compound, symmetry, method, result
Ba4Bi2P, #12, r²SCAN+rVV10, average Bader volume per Ba atom 31.7 Å3; average Bader volume per Bi atom 55.9 Å3; average Bader volume per P atom 41.8 Å3
Ba3Cu2Zn, P4/mmm, DFT-r2SCAN, modulus of rigidity 12.8 GPa; Young's modulus of elasticity 32.7 GPa; Poisson's ratio (μ) 0.28; crystal density 5.32 g/cm3; bulk modulus 24.8 GPa; Ranganathan–Ostoja-Starzewski anisotropy index 0.03
LaRh, #194, DFT-r2SCAN, unscreened free-electron (Drude) plasma energy 3.14 eV; lowest plasmon energy 10.46 eV; total solar absorptance of an opaque surface 50 %; daylight transmission at 10 nm thickness 24 %; spectral extent of optical hyperbolicity 0.00 eV; absorptive part ε_2 of the interband dielectric function averaged from 800 to 2500 nm 22
Sr4Nb2O9, #15, DFT-r2SCAN, minimum Nb–O interatomic distance 1.86 Å; minimum Sr–O interatomic distance 2.36 Å
Rb3La3NpO8, R-3m, r²SCAN+U, average volume per atom 21 Å^3/atom
TlAg2AlF6, #148, DFT-r2SCAN, distance to the convex hull 27 meV per atom; cohesive energy of the solid 4.08 eV/atom; crystal density 6.33 g/cm3; ΔH_f (incl. SOC) -2.387 eV/atom
Sr2MnCmO6, P21/c, r²SCAN+U, abs(m_spin) on Mn (SOC) 2.86 μ_B; abs(m_s) on Cm (SOC) 5.32 μ_B; total spin magnetic moment with spin-orbit coupling 8.83 μB per formula unit
AuInSe2, C2, r²SCAN+rVV10 shifted to the HSE06 gap, "calculated optical absorption onset relative to E_g 0.21 eV; direct optical absorption onset E_onset at 10 μm⁻¹ 2.71 eV; linear absorption coefficient (direct transitions, 589 nm) 0.00 per μm; ideal solar conversion efficiency of a 0.5 micron thick PV cell without phonon-assisted absorption 12.0 %"